DFT results

Ta2MoCrN4 [P-6m2], (11-20) surface, 7.1 Å film by PET-OMat-S (machine-learned potential) => surface energy 2.06 J/m2
Au2Al(001) [I4_1/amd], 17.1 Å thick layer by GGA-PBEsol (remark: doubtful) => surface energy 0.66 J/m2
Cr3CN(110) [Cmcm], 10.5 Å thick layer by HSE (remark: doubtful: it includes the strain energy of another functional's geometry) => surface energy 2.59 J/m2
V2PdAgS4 [P-3m1], (11-20) surface, 4.7 Å film by PET-OMat-S (machine-learned potential) => surface energy 0.84 J/m2
LiAuH2(11-20) [R-3m], 14.1 Å thick layer by r²SCAN => surface energy 0.39 J/m2
Mo3GeSi5(010) [Imm2], 9.6 Å thick layer by GGA-PBEsol => surface energy 3.01 J/m2
MoIr2 [I41/amd], (001) surface, 5.8 Å film by GGA-PBEsol => surface energy 3.80 J/m2
Tl2Cu2ZrS4(010) [C2/m], 3.7 Å thick layer by DFT-LDA (remark: doubtful: it includes the strain energy of another functional's geometry) => surface energy 0.47 J/m2